First-principles data

Compound  Space group  Functional  Formation energy [eV per atom]
zirconium zinc sulfide Zr₄Zn₂S  C2/m  r2SCAN meta-GGA  -0.71